First-principles data

compound  method  shortest bond from adsorbate Al to surface Mo [Å]  shortest bond from adsorbate C to surface Mo [Å]  shortest bond from adsorbate F to surface Mo [Å]  Al-C bond length within the adsorbate [Å]  C-H bond length within the adsorbate [Å]  Al-F bond length within the adsorbate [Å]
Al(CH<sub>3</sub>)F<sub>2</sub>/Mo(111)  rev-vdW-DF2  2.69  2.29  2.22  2.14  1.11  1.79